{"compound": "aqueous [VO(C6H5O7)(OH)(H2O)]⁻", "system": "octahedral, singlet, ligand bound by 1 alcohol O and 2 carboxyl O, protonated at carboxyl O; ligand, in any protonation state: citrate", "method": "B3LYP-D4/C-PCM with 12 explicit outer waters", "average vanadium–alcohol O bond length [angstrom]": 1.816, "average V–O(carboxyl) bond length [angstrom]": 2.156, "mean V=O distance [angstrom]": 1.581, "mean vanadium–oxygen distance for coordinated OH⁻ [angstrom]": 1.800, "⟨r(V–OH2)⟩ [angstrom]": 2.059, "number of hydrogen bonds accepted from the solute by outer-shell water molecules": 3}